Calculated properties

Formula  Symmetry  System  Theory  Remark  Result
YB  Cmcm  (100) slab, 7.0 Å film  PBEsol  -  DOS within ~0.2 eV of E_F 0.655 states/eV per atom
Au3Ag  P-6m2  (11-20) slab, 7.1 Å film  LDA  doubtful  DOS within ~0.2 eV of E_F 0.394 states/eV per atom
SrMnGe  P4/nmm  (100) slab, 9.9 Å film  r²SCAN  -  DOS within ~0.2 eV of E_F 0.555 states/eV per atom; spin polarisation near the Fermi level -7.06 %; maximum spin magnetic moment on a single atom 3.134 μ_B
MgZr2Sn  I4/mmm  -  PBEsol  -  DOS within ~0.2 eV of E_F 0.605 states/eV per atom; average Fermi velocity 4.242 10⁵ m/s; G_VRH 51.14 GPa; polycrystalline Young's modulus (Hill) 130.1 GPa; C11 137.1 GPa; C12 78.17 GPa
La3Zn2Al  P4/mmm  -  r²SCAN  -  DOS within ~0.2 eV of E_F 0.998 states/eV per atom
MoCr4  I4/m  -  r2SCAN+rVV10  -  DOS within ~0.2 eV of E_F 0.659 states/eV per atom
Ca2Ag  -  (10-10) film, about 7 Å thick, with Sr for the outermost Ca  SCAN+rVV10  -  DOS within ~0.2 eV of E_F 0.845 states/eV per atom
Ta2MoS5Se  Cm  atomically thin sheet, 1 layer  r2SCAN+D3(BJ)  -  DOS within ~0.2 eV of E_F 0.591 states/eV per atom
Fe8N  -  (101) film, about 8 Å thick, with Al for the outermost Fe  optPBE-vdW  -  DOS within ~0.2 eV of E_F 0.802 states/eV per atom; spin polarisation near the Fermi level -5.99 %; maximum spin magnetic moment on a single atom 2.752 μ_B
WRh2Cu  -  (100) slab, about 8 Å thick ({110} on the underlying tetragonal axes)  WC  -  DOS within ~0.2 eV of E_F 1.041 states/eV per atom
BaCa2Sn  Cmcm  (001) slab, 9.0 Å film  HSE06  -  DOS within ~0.2 eV of E_F 0.950 states/eV per atom
Nb3VGa2C2  P3m1  -  PBEsol  -  DOS within ~0.2 eV of E_F 0.476 states/eV per atom; G_VRH 117.3 GPa; polycrystalline Young's modulus (Hill) 291.8 GPa; C11 335.1 GPa; C12 95.94 GPa; C13 138.9 GPa
Y2Ni6B  Fm-3m  -  r²SCAN  doubtful: the average over energy may be far from the value at the Fermi level itself, and can even change the other way  DOS within ~0.2 eV of E_F 0.687 states/eV per atom
VRu3  -  (111) slab, about 9 Å thick, with Zn for the outermost Ru  r²SCAN  -  DOS within ~0.2 eV of E_F 0.615 states/eV per atom
RuIrCuAl  P4mm  (110) surface, 10.1 Å film  vdW-DF-cx  -  DOS within ~0.2 eV of E_F 0.828 states/eV per atom
LiYbO2  -  (001) film, about 7 Å thick, with Er for the outermost Yb  PBEsol  -  DOS within ~0.2 eV of E_F 0.887 states/eV per atom; spin polarisation near the Fermi level -99.89 %; maximum spin magnetic moment on a single atom 2.866 μ_B
Y5SiSe4  I4/m  (100) slab, 18.1 Å film  MS1  -  DOS within ~0.2 eV of E_F 0.370 states/eV per atom
Nb4Mo  -  (110) slab, about 10 Å thick ({310} on the underlying cubic axes), with W for the outermost Nb  HSE06  -  DOS within ~0.2 eV of E_F 0.786 states/eV per atom
TaWSe4  Pmma  atomically thin sheet, 2 layers  r2SCAN+rVV10  -  DOS within ~0.2 eV of E_F 0.469 states/eV per atom
Ti2MoGe6  C222  (001) slab, 13.4 Å film  r²SCAN  -  DOS within ~0.2 eV of E_F 0.647 states/eV per atom
NdScGe  I4/mmm  -  HSE06  -  DOS within ~0.2 eV of E_F 0.278 states/eV per atom; spin polarisation near the Fermi level 64.05 %; maximum spin magnetic moment on a single atom 3.307 μ_B
SrMg2PtSi  I4mm  -  PBEsol  -  DOS within ~0.2 eV of E_F 0.428 states/eV per atom; G_VRH 30.24 GPa; polycrystalline Young's modulus (Hill) 78.31 GPa; C11 103.0 GPa; C12 28.33 GPa; C13 51.63 GPa
LaYAgCu  F-43m  (110) slab, 5.1 Å film  r2SCAN+SOC  -  DOS within ~0.2 eV of E_F 1.196 states/eV per atom
IrRhZnGa  F-43m  (110) slab, 8.5 Å film  r²SCAN  doubtful  DOS within ~0.2 eV of E_F 0.505 states/eV per atom
Sc3CoAg2  Cmmm  (010) slab, 20.5 Å film  HSE06  -  DOS within ~0.2 eV of E_F 0.596 states/eV per atom
ZrAuGa  P63mc  -  optPBE-vdW  -  DOS within ~0.2 eV of E_F 0.316 states/eV per atom
Mn3FeNi2  P4/mmm  -  PBEsol  -  DOS within ~0.2 eV of E_F 0.955 states/eV per atom; spin polarisation near the Fermi level 7.55 %; G_VRH 68.40 GPa; polycrystalline Young's modulus (Hill) 182.5 GPa; C11 219.6 GPa; C12 185.1 GPa
Sc2Au2Zn3  -  (100) film, about 9 Å thick (on the ordered crystal's own axes), with Ag for the outermost Au  HSE06  -  DOS within ~0.2 eV of E_F 0.498 states/eV per atom
titanium ditelluride (TiTe2)  P63mc  -  LDA  -  DOS within ~0.2 eV of E_F 0.529 states/eV per atom
Ta5Mo4  I4/mmm  (110) slab, 13.6 Å film  r²SCAN  -  DOS within ~0.2 eV of E_F 0.762 states/eV per atom
Fe3Ni  Immm  -  r²SCAN  -  DOS within ~0.2 eV of E_F 0.739 states/eV per atom; average Fermi velocity 3.485 10⁵ m/s; spin polarisation near the Fermi level -65.40 %; maximum spin magnetic moment on a single atom 2.833 μ_B
NiAu2In  I4/mmm  (100) slab, 6.1 Å film  LDA  -  DOS within ~0.2 eV of E_F 0.638 states/eV per atom